optB86b-vdW predicts that TlKCl₂ (P4/nmm, no. 129) has a volume per atom of 31.7 Å³ per atom. r2SCAN+rVV10 predicts that Hg2PCl2 (C2/m) has a volume per atom of 23.6 Å³ per atom. r2SCAN, of the electrons alone, at long wavelengths predicts that TaAcO₄ (Cmc2₁, no. 36) has a refr. index of 2.127 and an optical anisotropy Δn of 0.067. r2SCAN predicts that GaSc₂F₉ (P3̄m1, no. 164) has an optical permittivity ε_opt of 2.10, a minimum optical vibrational frequency of 60 cm⁻¹, a highest Γ-point phonon frequency including LO–TO splitting of 686 cm⁻¹, a greatest of the three principal refractive indices of 1.45 and a largest principal value of Z*(Sc) of 3.82 e. r2SCAN predicts that ZnSe₂S (Ama2, no. 40) has a formation energy of -0.25 eV atom⁻¹. r2SCAN predicts that Ga₂MoTiZr₂ (Immm, no. 71) has a net spin moment of 0.00 μ_B/atom. r2SCAN predicts that Ti₂Hf₅C (P3̄m1, no. 164) has a formation energy of -0.25 eV atom⁻¹. r2SCAN gives TaCuNa₂S₄ (I4̄2m, no. 121) a computed band gap of 1.86 eV. PBEsol gives HgRuLu₂ (P4/mmm, no. 123) an Allen–Dynes logarithmic average frequency of 9.2 meV and an electron–phonon coupling constant times mean square phonon energy of 40 meV². r2SCAN predicts that Ni2In3 (P-3m1) has a net spin moment of 0.00 μ_B/atom. r2SCAN predicts that IrRaSb (P2₁3, no. 198) has a net spin moment of 0.00 μ_B/atom. r2SCAN, from the optical spectrum predicts that cubic Laves phase SrPd2 (Fd-3m) has a Drude plasma frequency of 2.88 eV.